DFT results

Formula  Space group  Theory  Remark  E$_{mix}$ (ref. HgSe and HgS, both F$\bar{4}$3m) [meV per atom]
Hg$_{2}$SeS  P$\bar{4}$m2  HSE06  doubtful: it includes the strain energy of another functional's geometry  9.230
Hg$_{4}$Se$_{3}$S  P$\bar{4}$3m  HSE06  doubtful: it includes the strain energy of another functional's geometry  5.648